[DFT-PBE] copper thiochromite (CuCr2S4) (space group P2/m): minimum nearest-neighbour distance for Cu = 2.414 Å